Calculations on CuAuHgSiSe4 (I-4, tetragonal) with LDA (remark: doubtful: the cell and its end members may not have kept one structure) yield an excess enthalpy over a mechanical mixture of I-42m Cu2HgSiSe4 and I-42m Au2HgSiSe4 of -1.779 meV/atom.